bare W(110), surface W atom (bonded to 10 W, and to P of the adsorbate; 0.1 Å above the adsorbate-free surface's top heavy atom) beside intact adsorbed PH3, coverage 0.88 per nm²; PBEsol ΔSCF on r2SCAN+rVV10 geometries (remark: its lab check passed, but had no case like this; at best metastable, as a reacted form is lower); EB(W 4f7/2) (EF = 0, calibrated to one experimental line): 31.02 eV; tungsten 4f7/2 core-electron binding energy shift (ΔCEBE) from the same level in the substrate: -0.37 eV